Calculated properties

Si4O5N2 (amorphous), reaction Si-N + H2 → Si-H + H-N of one molecule with one Si-N bond, one representative scissile bond of 1.73 Å making angles of 131° and 131° at N, first shells: 2 O and 2 N around the attacked Si, 3 Si around the leaving N
functional: r2SCAN+rVV10
remark: not checked against measurements; a learned potential made the glass
pre-reactive complex energy relative to the separated reactants (free molecule and empty glass): -0.13 eV

HfHCpCl adsorbed on Hf/N-terminated HfN(100)
functional: optB88-vdW//rev-vdW-DF2
remark: the same calculation in rev-vdW-DF2 missed its lab check
formation energy referenced to solid Hf and gas-phase CH4, HCl and H2: 0.71 eV

ZrN (Fm-3m, cubic), vacancy-mediated migration of iridium, substitutional on the N site, paired with V_N
functional: RPBE on r2SCAN geometries
remark: not checked against measurements
binding energy of the solute–vacancy pair (positive values mean binding): 0.02 eV

bare Co(0001), S atom (bonded to 2 H, and to 2 Co of the surface) of intact adsorbed H2S, coverage 1.19 per nm²
functional: RPBE ΔSCF on r2SCAN+rVV10 geometries
remark: at best metastable, as a reacted form is lower
BE(S 2p3/2) relative to the Fermi edge with single-line experimental calibration: 163.98 eV

amorphous indium gallium zinc oxide with an atomic ratio of In:Ga:Zn = 2:1:3, O atom (bonded to 2 Ga and 1 Zn; 3.60 Å from the defect) at interstitial H (charge -1; as a hydroxyl; nearest metals Zn at 2.5 Å, Zn at 2.5 Å, In at 2.7 Å, Ga at 2.7 Å and Zn at 3.2 Å)
functional: r2SCAN
remark: not checked against measurements; a learned potential made the glass; it may ionize in a larger cell; metals trap two of the electrons, and in HSE06 such forms are almost never as stable as charge +1; without the cell's charged background, about 0.2 eV higher per unit of positive charge; with the core hole its sign may differ
initial-state O 1s core-level binding energy shift relative to the O average in the defect-free film: 0.52 eV
initial-state O 1s core-level binding energy shift relative to the same atom in the defect-free structure: 0.07 eV

zinc-blende InP (F-43m), Si on In's site next to interstitial H, in its lowest form at each charge
functional: HSE06
remark: the pair may not be bound
Ω_rel for q = +2 with EF at the valence-band maximum: 0.4 Å^3
relaxation volume in charge state +2 with the Fermi level at the conduction band minimum: 28.7 Å^3
minimum dE_f/dε over defect orientations for biaxial tensile strain in the (001) plane, q = +2, EF at the VBM: -28 meV/%
maximum dE_f/dε over defect orientations for biaxial tensile strain in the (001) plane, q = +2, EF at the VBM: 12 meV/%
minimum ∂E_form/∂ε over orientations, uniaxial tension along [110] with lateral relaxation, charge state +2, Fermi level at Ev: -39 meV/%
strain coefficient of the formation energy (tension positive) for uniaxial loading along [110] with free lateral relaxation, most positive over orientations, charge +2, Fermi level at EV: 11 meV/%

gallium vacancy in the vicinity of the interface between a pseudomorphic Al0.5Ga0.5N layer and GaN(0001), depth 1.6 Å in GaN, interface 2 = N-polar (000-1) GaN meeting Al0.5Ga0.5N, 4 N nearest neighbours
functional: HSE06
remark: one site in one model; the defect moves or rebonds away from this site; a broken-symmetry spin state; this method missed its lab check
spacing of the (q/q−1) and (q+1/q) charge transition levels, U_eff = ε(q/q−1) − ε(q+1/q), at q = +1: -0.11 eV

single Sn adatom on suspended monolayer 1H (trigonal prismatic) MoS2 with one Mo site occupied by Re
functional: HSE06+rVV10 on r2SCAN+rVV10 geometries
remark: the same calculation in r2SCAN+rVV10 missed its lab check; a lower state that displaces an atom of the sheet isn't counted
Eb at the lowest-energy site, relative to the free atom (positive = bound): 1.20 eV
ΔE_min (ref. adatom on pristine sheet): -0.04 eV

ordered AlSb0.75As0.25 (P-43m, cubic), chlorine at the arsenic position (Cl_As), atomically ordered alloy, growth limit most favourable to defect formation, chlorine and arsenic chemical potentials of -2.47 and -1.22 eV, respectively, measured from the elements
functional: r2SCAN+rVV10 with HSE06 band edges
remark: not checked against measurements
defect formation energy ΔHD,q (q = +2, EF = EV): 0.84 eV
defect formation energy ΔHD,q (q = +1, EF = EV): 1.82 eV
defect formation energy ΔHD,q (q = 0, EF = EV): 2.51 eV
defect formation energy ΔHD,q (q = -2, EF = EV): 5.98 eV
formation energy for EF in the middle of the band gap: 2.26 eV

amorphous indium gallium zinc oxide with an atomic ratio of In:Ga:Zn = 5:1:3, O atom (of those within 4 Å) whose 1s level changes most at an O vacancy holding two H (charge 0)
functional: LAK ΔSCF on r2SCAN geometries
remark: not checked against measurements; a learned potential made the glass; some sites include a lasting rearrangement of the glass
average O 1s binding energy shift of 6 sites with respect to the O average in the defect-free film: -0.17 eV
shift in O 1s core-electron binding energy (ΔCEBE) from the O average of the film without defects, minimum of 6 sites: -0.96 eV
O 1s core-level binding energy shift relative to the O average in the defect-free film (maximum over 6 sites): 0.40 eV
site-to-site variation (1σ) in the O 1s core-level shift across 6 sites: 0.57 eV

NiSi2 (Fm-3m, cubic), fluorite structure, uniaxial tension along [110], all other stress components relaxed
functional: r2SCAN
remark: past the first instability in r2SCAN
energy relative to the unstrained structure at 17.5% tensile strain: 149.7 meV atom⁻¹
energy relative to the unstrained structure at 20% tensile strain: 190.3 meV atom⁻¹
energy relative to the unstrained structure at 22.5% tensile strain: 232.7 meV atom⁻¹
energy relative to the unstrained structure at 25% tensile strain: 275.1 meV atom⁻¹
energy relative to the unstrained structure at 27.5% tensile strain: 312.8 meV atom⁻¹

amorphous indium gallium oxide with an atomic In:Ga ratio of 1:5, O vacancy (charge +1)
functional: r2SCAN
remark: not checked against measurements; a learned potential made the glass; such forms are almost never the stable ones; some sites may ionize in a larger cell; some sites aren't minima in HSE06
second-moment width √M2 of the whole EPR spectrum from In, Ga and H hyperfine couplings (mean value for 27 sites): 147.1 mT
smallest overall electron spin resonance rms line width due to In, Ga and H hyperfine structure among 27 sites: 51.5 mT
maximum standard deviation of the full EPR spectrum due to In, Ga and H hyperfine coupling among 27 sites: 690.6 mT
1σ spread over 27 sites in the rms width of the full EPR spectrum due to In, Ga and H hyperfine splittings: 138.9 mT

gas-phase dissociative electron attachment e⁻ + Y(iPr-fmd)3 → Y(iPr-fmd)2 + iPr-fmd⁻, iPr-fmd: N,N'-diisopropylformamidinato
functional: PBE0-D3(BJ)//ωB97X-D3(BJ)
remark: not checked against measurements
0 K thermochemical threshold energy: 3.25 eV

bare Si(001)-2×1, band of the Sn-H stretch of SnH3 bonded to Ge (one mode per cell) at the reacting site after the step SnH4(g) → SnH3* + H* (at neighbouring atoms of two dimers in one row (bare Ge and bare Ge)), in-plane cell area of 2.4 nm²
functional: rev-vdW-DF2
remark: not checked against measurements; the product may have lower forms
surface-normal component of the infrared intensity per cell: 20 km/mol

insertion channel of the gas-phase GeH2 + SiCl(CH3)3 reaction leading to CH3GeH2SiCl(CH3)CH3
functional: CCSD(T)//ωB97X-D3(BJ)
remark: the same calculation in ωB97M-V missed its lab check on activation energies; its basis overbinds saddles with such heavy atoms, so the barrier is probably too low
ΔH‡ (298 K, singlet path, vs. separated reactants): 71.7 kJ mol⁻¹

bare NiAl(110), ordered monolayer of the thiol C6H5F9S (R-SH → RS* + ½ H2, R = 1H,1H,2H,2H-perfluorohexyl), 2.47 molecules per nm², 2 per cell
functional: optB88-vdW on rev-vdW-DF2 geometries
remark: not checked against measurements
ΔE_rxn per molecule (vs uncoated surface + gas, negative if favourable): -1.73 eV

amorphous In2O3, O atom (bonded to 4 In; 2.89 Å from the defect) at interstitial H (charge -1; as H on metal; nearest metals In at 1.9 Å, In at 2.8 Å, In at 2.8 Å, In at 3.1 Å and In at 3.5 Å)
functional: r2SCAN
remark: not checked against measurements; a learned potential made the glass; usually not the lowest form at this charge; without the cell's charged background, about 0.2 eV higher per unit of positive charge; with the core hole its sign may differ
initial-state O 1s core-level binding energy shift relative to the O average in the defect-free film: 0.13 eV
initial-state O 1s core-level binding energy shift relative to the same atom in the defect-free structure: -0.12 eV

CH3CH(CH3)OH* → CH3C(CH3)OH* + H* on ethylbenzene-precovered Mo(110) (1.7 molecules/nm²), 1.75 nm² cell, PhEt: ethylbenzene
functional: harmonic transition-state theory on r2SCAN+rVV10//rev-vdW-DF2
remark: the same calculation in rev-vdW-DF2 missed its lab check on clean surfaces' barriers; the search may have missed a lower arrangement of the layer; any barrier to entering the layer is left out; may be too fast, as any rise to the separated fragments isn't counted
log10(sr) at 300 °C, with sr the reactive sticking coefficient without blocking by the layer: -4.0

crystalline Fe (Im-3m), etch reaction Fe(s) + 2 HCl(g) + TMEDA(g) → FeCl2(TMEDA)(g) + H2(g) (TMEDA = tetramethylethylenediamine)
functional: rev-vdW-DF2//r2SCAN+rVV10
remark: only r2SCAN+rVV10 has a lab check's verdict
overall reaction energy, normalised to the number of atoms removed: -1.02 eV

TaSi2 (P6222, hexagonal), vacancy-mediated migration of gallium, substitutional on the Si site, paired with V_Si
functional: PBEsol on r2SCAN geometries
remark: not checked against measurements
binding energy of the solute–vacancy pair (positive values mean binding): 0.01 eV

TaN (P-6m2, hexagonal), suspended (0001)-oriented film, 1.3 nm in thickness,, 9 atomic layers, Ta-terminated on both sides, ordered F adlayer of 6.7 atoms/nm² on the top surface
functional: r2SCAN
remark: this method missed its lab check on elements' work functions
average work function of the top and bottom surfaces: 4.82 eV

hydroxylated monoclinic HfO2(-111), with 2.3 terminal OH, 2.3 bridging OH and 2.3 H2O per nm², Hf atom (in C6H19HfN3; bonded to 3 N, and to 3 O of the surface) of reacted Hf(NMe2)4 (split into C6H19HfN3 (with H from the slab, on Hf and O) and C2H7N (with H from the slab, with no bond to the surface)), coverage 0.76 per nm²
functional: r2SCAN on r2SCAN+rVV10 geometries
remark: other products may be lower
ground-state q_Bader(Hf): 2.52 e
Hf Bader charge (core-hole state, incl. hole charge): 2.58 e
adsorbate's uptake of Bader electrons in response to core ionisation (overstates the charge transfer): 0.41

amorphous indium gallium zinc oxide with an atomic ratio of In:Ga:Zn = 1:4:1, Ga atom (bonded to 5 O; 3.47 Å from the defect) at an O vacancy holding one H (charge -1; as H on metal; the missing O was bonded to 3 Ga and 1 Zn; nearest metals Ga at 1.5 Å, Ga at 1.8 Å, Zn at 2.2 Å, Ga at 2.4 Å and Zn at 3.4 Å)
functional: LAK on r2SCAN geometries
remark: such values missed their lab check; a learned potential made the glass; it may ionize in a larger cell; metals trap two of the electrons, and in HSE06 such forms are almost never as stable as charge +1
gallium-71 quadrupolar coupling C_Q: -14.8 MHz

fluorinated wurtzite ZnO(10-10), with 11.9 F per nm², band of the antisymmetric Zn-F stretch of F bonded to three Zn (mixed with the skeletal bend at Zn bonded to four F and O; skeletal bend at Zn bonded to two F and two O; 10 modes per cell), 1.3 nm² cell
functional: rev-vdW-DF2
remark: such values missed their lab check in r2SCAN+rVV10; less sure, as it couples to atoms that were held
harmonic band position averaged over modes with intensities as weights: 355 cm-1